Calculated properties

tetragonal Mn5SiB2 (I4/mcm), dilute O replacing B by r2SCAN (remark: with a chemical potential of -0.94 eV for the replaced atom) → solution energy relative to the elemental solute -0.41 eV
monoclinic strontium aluminate(100) surface (C2), Al2O2-terminated, with O beneath and, on the other side, Sr-terminated, with 2 O beneath by r2SCAN → mean surface energy γ 1.41 J/m², filled surface-state level above Ev 0.90 eV, unoccupied surface-state depth (Ec − Ess) 0.26 eV, mean direction-averaged surface stress (tensile positive) 0.1 N/m
Na3OCl (Pm-3m), (210) surface, ending in NaCl over Na2O, from the bulk band edges by r2SCAN → electron affinity (EA) 1.71 eV
NH4ScAs2O7 (P21/c), Sc on As's site, site 4e at 0.44 0.63 0.69, in equilibrium with the phases into which the crystal would decompose by r²SCAN with HSE06 band edges (remark: further charges may be stable; The perfect crystal gains by a distortion that a defect or a carrier set off in another calculation, so it is probably unstable at 0 K, and these numbers are for the undistorted form; From another starting structure this defect rearranged the whole cell, so a lower form exists, its energies are upper limits, and its levels may be wrong) → defect formation energy at mid-gap 3.93 eV